Calculated properties

| formula | system | functional | remark | isotropic ¹⁷O hyperfine coupling a [MHz] | axial ¹⁷O hyperfine coupling b (A∥ = a + 2b) [MHz] | quadrupole coupling eQVzz/h of ¹⁷O [MHz] | net spin on the atom (in its Voronoi cell) [electrons] |
|---|---|---|---|---|---|---|---|
| m-hafnium(IV) oxide | Sc incorporated on the Hf sublattice, charge +1, spin 1, about C1 symmetry, nucleus: O with 3 Hf at 2.04 to 2.21 Å, 2.64 Å from the atom with the most spin | DD-PBE0 on HSE06 geometries | a lower, rearranged state exists | -7.39 | -6.80 | -1.71 | 0.082 |